Calculated properties

r2SCAN meta-GGA gives H at an interstitial site in amorphous InGaZnO$_{4}$ formed by cooling at 270 K/ps (168-atom model no. 7) (remark: a learned potential made the glass; the activation energy is too high, to judge by measurements) a percolation threshold energy for long-range hopping above the most stable site, charge state +1 of 1.34 eV.